* Nb4Ta3TiSi4 [C2/m, #12]: r2SCAN meta-GGA enthalpy of formation -0.54 eV per atom
* InAl2P2Sb [Cm, #8]: MS-B86bl enthalpy of formation -0.36 eV per atom
* ZrRh2Cu [P4/mmm]: r2SCAN meta-GGA enthalpy of formation -0.65 eV per atom
* Y3ScC2 [R-3m, #166]: r2SCAN meta-GGA enthalpy of formation -0.49 eV per atom
* MgSc2Ru [P4/mmm, #123]: HSE06 hybrid DFT enthalpy of formation -0.54 eV per atom
* Ag4S3 [I4_1/amd, #141]: MACE-MPA-0 (machine-learned potential) enthalpy of formation 0.01 eV per atom
* AlLaCu [P4/nmm, #129]: r²SCAN+SOC enthalpy of formation -0.36 eV per atom
* In2S2Te [I41md]: DFT-LDA (remark: doubtful: it includes the strain energy of another functional's geometry) enthalpy of formation -0.50 eV per atom
* LaAgSe2 [P2/m, #10]: DFT (PBEsol) enthalpy of formation -1.25 eV per atom
* Lu2H2ClI3 [P3m1, #156]: r²SCAN+D3(BJ) enthalpy of formation -1.59 eV per atom
* zinc fluorozirconate [R-3, #148]: DFT-LDA (remark: doubtful: it includes the strain energy of another functional's geometry) enthalpy of formation -3.35 eV per atom
* ordered KGa0.5In0.5O2 [P2/m, #10]: MACE-MPA-0+D3(BJ) (machine-learned potential) enthalpy of formation -1.86 eV per atom
* Zr2InMg [P4/mmm]: BLYP enthalpy of formation -0.08 eV per atom
* In2B4N3P3 [C222]: HSE06 hybrid DFT (remark: doubtful: it includes the strain energy of another functional's geometry) enthalpy of formation -0.02 eV per atom
* HgZn5S4Se2 [P3m1, #156]: DFT (PBEsol) enthalpy of formation -0.66 eV per atom
* KNaAu2Te2 [Amm2]: DFT-LDA (remark: doubtful: it includes the strain energy of another functional's geometry) enthalpy of formation -0.42 eV per atom
* silver(I) metaphosphate [C2/m, #12]: r2SCAN meta-GGA enthalpy of formation -1.46 eV per atom
* ordered GaP0.2As0.6Sb0.2 [Imm2, #44]: vdW-DF (remark: doubtful: it includes the strain energy of another functional's geometry) enthalpy of formation -0.26 eV per atom
* CrMn2Ni [Fm-3m]: PET-OMat-S (machine-learned potential) enthalpy of formation -0.02 eV per atom
* ordered Sn0.125Si0.875C [R3m, #160]: DFT (PBEsol) enthalpy of formation -0.07 eV per atom
* YRu2P2 [I4/mmm, #139]: AM05 (remark: doubtful: it includes the strain energy of another functional's geometry) enthalpy of formation -1.11 eV per atom
* Hf2MoCu [Fm-3m, #225]: PET-OMAD-S (machine-learned potential) enthalpy of formation -0.11 eV per atom
* AgRu2 [P6_3/mmc, #194]: HSE06 hybrid DFT enthalpy of formation 0.35 eV per atom
* CuSi2P3 [Imm2, #44]: DFT (PBEsol) enthalpy of formation -0.23 eV per atom
* ZnAl2SnN4 [I-4, #82]: r²SCAN+D3(BJ) (remark: doubtful: it includes the strain energy of another functional's geometry) enthalpy of formation -0.89 eV per atom
* Cs2CrF5 [P4/mmm, #123]: r2SCAN meta-GGA enthalpy of formation -3.15 eV per atom
* CdInGaSe2Te2 [C2]: SOGGA11 (remark: doubtful: it includes the strain energy of another functional's geometry) enthalpy of formation -0.38 eV per atom
* Na2PbGeSe4 [Cm, #8]: DFT-LDA enthalpy of formation -0.67 eV per atom
* NaZnCl3 [R-3, #148]: SCAN (remark: doubtful: it includes the strain energy of another functional's geometry) enthalpy of formation -1.60 eV per atom
* Be3CdS3Se [R3m, #160]: r2SCAN meta-GGA enthalpy of formation -0.94 eV per atom
* YSbOS2 [P4/nmm, #129]: rMS-RPBEl (remark: doubtful: it includes the strain energy of another functional's geometry) enthalpy of formation -1.61 eV per atom
* BiSbTe3 [C2/m, #12]: vdW-DF2 enthalpy of formation -0.16 eV per atom